Computed values

Task: estimate the PW91 result for orthorhombic Sc2NbVGa4Sb4 in C222 (remark: doubtful: it includes the strain energy of another functional's geometry).
Answer: formation energy -0.24 eV/atom

Task: estimate the GGA-PBEsol result for rhombohedral La3Pt2 in R-3.
Answer: formation energy -0.90 eV/atom

Q: What does DFT-LDA give for tetragonal SrPd2AsSb in I4mm (remark: doubtful: it includes the strain energy of another functional's geometry)?
A: The formation energy is -0.77 eV/atom.

Task: estimate the DFT-LDA result for CoIr2 in P-3m1 (+2% biaxial strain in the (0001) plane).
Answer: magnetic moment per atom 0.46 μB per atom

Q: What does r²SCAN give for orthorhombic TiPdSi in F222?
A: The electronic density of states near the Fermi level (within about 0.2 eV) is 0.736 states/eV per atom.

Q: What does PBEsol0 give for triclinic Si3GeAs4SeO in P1?
A: The calculated energy gap is 1.57 eV.

Task: estimate the r²SCAN result for ZrNb3O8 in Pmmm.
Answer: electronic density of states near the Fermi level (within about 0.4 eV) 0.462 states/eV per atom

Q: What does GFN1-xTB (tight binding) give for rhombohedral TaSi4C5 in R3m (in the unit cell of GeSi4C5)?
A: The electronic density of states near the Fermi level (within about 0.2 eV) is 0.296 states/eV per atom.

Q: What does PBE+D3(BJ) give for hexagonal WReSe4 in P-6m2 (remark: doubtful)?
A: The maximum atom-resolved spin moment is 0.328 μB.

Q: What does SevenNet-0 (machine-learned potential) give for BaAl2SnO6 in R32 (at 7.5 GPa)?
A: The volume per atom is 10.9 A^3/atom.

Q: What does GGA-PBE give for tetragonal Ni12LiAl3 in P4/mmm?
A: The volumetric mass density is 7.311 g cm⁻³, the average nearest-neighbor distance ⟨dNN⟩ is 2.507 angstrom, the lattice constant a is 3.567 angstrom, the c is 14.14 angstrom and the average nearest-neighbor distance at the 12-coordinate Li site is 2.501 angstrom.

Q: What does GGA-PBEsol give for orthorhombic SiGeO4 in Cmmm?
A: The volume per atom is 8.6 A^3/atom.

Task: estimate the MACE-MPA-0 (machine-learned potential) result for rhombohedral MoSnN2 in R-3m (under 7.5 GPa).
Answer: volume per atom 11.6 A^3/atom

Q: What does DFT-LDA give for trigonal PtFe2 in P-3m1 (remark: doubtful: it includes the strain energy of another functional's geometry)?
A: The formation energy is 0.09 eV/atom.

Task: estimate the GGA-PBE result for monoclinic HfZrN2 in C2/m (C2/m configuration, 58% heteroatomic pairs).
Answer: lattice constant a 10.70 angstrom, lattice parameter b 3.227 angstrom, c 11.21 angstrom, volumetric mass density 10.39 g cm⁻³ and average nearest-neighbor distance ⟨dNN⟩ 2.266 angstrom

Task: estimate the PET-OMat-S (machine-learned potential) result for RuNi2AgAl4 in P4/mmm.
Answer: minimum optical phonon frequency ω_min at the Γ point (imaginary modes negative) 95.11 cm⁻¹